Within r²SCAN, Nb-Si divacancy in NbSi2 [P6222] (remark: not checked against measurements) is found to have a pair binding energy for Si vacancy and Nb vacancy (isolated defects minus complex) of 0.22 eV.
Within r2SCAN+rVV10, a vacancy of Se beside a vacancy of Se in the same plane in free-standing monolayer 2H-MoSe2 (remark: not checked against measurements) is found to have a pair binding energy for neutral defects (isolated defects minus complex) of 0.11 eV.
Substitutional Si on the Y sublattice paired with a single Y vacancy in YSi (yttrium monosilicide) [Cmcm, orthorhombic] was studied in r²SCAN (remark: not checked against measurements), where its pair binding energy for Y vacancy and Si on Y's site (isolated defects minus complex) equals 0.25 eV.
V_AlV_Ti in Al2 Ti1 [Cmmm, orthorhombic] (a < b setting) was studied in r²SCAN (remark: not checked against measurements; uses lower magnetic states in which it wasn't relaxed), where its pair binding energy for Al vacancy and Ti vacancy (isolated defects minus complex) equals 0.14 eV.
Within r²SCAN, V_AlV_La in Al2 La1 [Fd-3m, cubic] (remark: not checked against measurements) is found to have a pair binding energy for Al vacancy and La vacancy (isolated defects minus complex) of 0.25 eV.
Within rev-vdW-DF2, substitutional Ru on the Mo site next to S vacancy in freestanding 2H-MoS2 monolayer (remark: not checked against measurements) is found to have a pair binding energy for neutral defects (isolated defects minus complex) of 1.54 eV.
a vacancy of Sb beside a vacancy of Sb in free-standing monolayer antimonene (buckled honeycomb) was studied in r2SCAN+rVV10 (remark: depends on the cell's size; not checked against measurements), where its pair binding energy for neutral defects (isolated defects minus complex) equals 1.40 eV.
Within HSE, substitutional Mn on the W site next to S vacancy in freestanding 2H-WS2 monolayer (remark: not checked against measurements) is found to have a pair binding energy for neutral defects (isolated defects minus complex) of 1.19 eV.
Within r2SCAN+rVV10, Al replacing B next to a vacant N site in a free-standing h-BN monolayer (remark: not checked against measurements) is found to have a pair binding energy for neutral defects (isolated defects minus complex) of 3.06 eV.
V_IrV_Al in Al1 Ir1 [Pm-3m, cubic] was studied in RPBE (remark: not checked against measurements; pairs of vacancies form at almost no cost in this crystal), where its pair binding energy for Al vacancy and Ir vacancy (isolated defects minus complex) equals -0.38 eV.
Within rev-vdW-DF2, a neighbouring pair of Se vacancies, one in the top and one in the bottom Se sublayer, in free-standing monolayer 1T-ZrSe2 (remark: depends on the cell's size; the same atoms are lower as another defect; its spin or shape changed in this method; not checked against measurements) is found to have a pair binding energy for neutral defects (isolated defects minus complex) of -0.71 eV.
Within RPBE, substitutional Al on the Au sublattice paired with a single Au vacancy in AuAl2 (purple gold) [Fm-3m, cubic] (remark: not checked against measurements) is found to have a pair binding energy for Au vacancy and Al on Au's site (isolated defects minus complex) of 0.06 eV.
Substitutional Lu on the Al sublattice paired with a single Al vacancy in Al2 Lu1 [Fd-3m, cubic] was studied in GGA-PBEsol (remark: not checked against measurements), where its pair binding energy for Al vacancy and Lu on Al's site (isolated defects minus complex) equals 0.36 eV.
V on Al's site paired with one Al vacancy in Al3V [I4/mmm] (D022 structure) was studied in GGA-PBEsol (remark: not checked against measurements; uses lower magnetic states in which it wasn't relaxed), where its pair binding energy for Al vacancy and V on Al's site (isolated defects minus complex) equals 0.28 eV.
Within r²SCAN, Ti on Si's site paired with one Si vacancy in Ti5Si3 [P63/mcm] (remark: not checked against measurements; uses lower magnetic states in which it wasn't relaxed) is found to have a pair binding energy for Si vacancy and Ti on Si's site (isolated defects minus complex) of 0.30 eV.
Mo_W–H_ad defect pair in a free-standing trigonal-prismatic (2H) WSe2 monolayer was studied in rev-vdW-DF2 (remark: the same atoms are lower as another defect; not checked against measurements), where its pair binding energy for neutral defects (isolated defects minus complex) equals 0.13 eV.